crystal  symmetry  theory  Voigt–Reuss–Hill shear modulus [GPa]  modulus of elasticity (Hill average) [GPa]
Pd-Au-Sn compound PdAuSn8  C222, No. 21  PET-OMAD-S (machine-learned potential)  12.40  34.84